First-principles data

Compound & Space group & System & Theory & Remark & Static permittivity & experimental value \\
\hline
tetragonal lead titanate & P4mm, #99 & -1.2% (001) biaxial strain & PBEsol & - & 48 & unstrained PbTiO3 (P4mm): static permittivity 200 (ceramic, approximate) \\
Cs$_{2}$TiF$_{6}$ (cesium hexafluorotitanate) & P$\bar{3}$m1, #164 & -1.5% (0001) biaxial strain & PBEsol & - & 8 & - \\
AlAs (aluminum arsenide) & - & - & r2SCAN & - & 10 & static permittivity 10.1 (zincblende, 298 K) \\
wurtzite AlN & P63mc & +0.5% biaxial strain in the (10-10) plane & PBE & - & 9 & unstrained AlN (wurtzite, P63mc): static permittivity 9.14 \\
GeSiN$_{2}$O & P2$_{1}$, #4 & - & PBEsol & - & 7 & - \\
Rb$_{4}$HgP$_{2}$ & R$\bar{3}$m, #166 & with the lattice vectors of K$_{4}$HgP$_{2}$ & PBEsol & doubtful & 8 & - \\
Ga$_{5}$AlP$_{6}$ & P3m1, #156 & +1% (0001) biaxial strain & PBE & doubtful & 12 & - \\
Al$_{3}$PAs$_{2}$ & Imm2, #44 & ε_[010] = -2%, uniaxial & PBEsol & - & 11 & - \\
Al$_{3}$P$_{2}$As & P3m1, #156 & - & PBEsol & - & 11 & - \\
Y$_{2}$ScInN$_{4}$ & Cm, #8 & -1% (001) biaxial strain & r2SCAN & - & 50 & - \\
KLuS$_{2}$ (potassium lutetium sulfide) & R$\bar{3}$m, #166 & +3% (10$\bar{1}$0) biaxial strain & r2SCAN & - & 12 & - \\
8H-ZnS & P63mc & started as P63mc (form 1) & PBE & - & 9 & ZnS (cubic, F-43m): static permittivity 8.2 (single crystal, free (constant stress)) \\
CdZnSSe & Pmm2, #25 & - & PBEsol & doubtful & 10 & - \\
ordered In$_{0.5}$Al$_{0.5}$N & P3m1, #156 & - & PBE & doubtful & 11 & - \\
NaAgClBr & R3m, #160 & +3% (0001) biaxial strain & PBE & - & 13 & - \\
1T-SnSSe & - & ε_[11$\bar{2}$0] = +1.2%, uniaxial & PBE+D3(BJ) & doubtful & 19 & - \\